First-principles data

Crystal; Space group; Case; Theory; Remark; ²⁹Si Fermi contact term [MHz]; Anisotropic ²⁹Si hyperfine constant b (A∥ = a + 2b) [MHz]
c-elemental silicon; -; Pt_Si, charge +1, spin 1/2, about C3v symmetry, nucleus: Si with 3 Si at 2.35 to 2.38 Å and 1 Pt at 2.36 Å, 3.93 Å from the atom with the most spin, mean of 3 alike; PBEsol on HSE06 geometries; "rough, as it's sensitive to the k-mesh; the isotropic part lacks core polarization"; -6.61; -3.40
4H-carborundum; P6₃mc; Vac_C–Vac_Si pair, 4H polytype, charge 0, spin 1, on the hexagonal site of Si and the quasi-cubic site of C, about Cs symmetry, nucleus: Si with 4 C at 1.83 to 1.91 Å, 1.83 Å from the atom with the most spin, mean of 2 alike, the 3rd highest in isotropic coupling's size of 3 such; r2SCAN on HSE06 geometries; "the ground state is unsure; the isotropic part lacks core polarization"; 8.72; -0.53
β-trisilicon tetranitride; -; Sb_N, charge -1, spin 1/2, on the N site with 3 Si at a mean 1.74 Å, about Cs symmetry, nucleus: Si with 4 N at 1.73 to 1.74 Å, 4.59 Å from the atom with the most spin; hybrid DFT (HSE06); "this charge is never the stable one; the isotropic part lacks core polarization"; -56.3; -3.40
α-quartz SiO2; P3221; As on Si's site, charge 0, spin 1/2, about C2 symmetry, nucleus: Si with 4 O at 1.60 to 1.62 Å, 4.55 Å from the atom with the most spin, mean of 2 alike; hybrid DFT (HSE06); "this charge is never the stable one; the isotropic part lacks core polarization"; 0.71; -0.20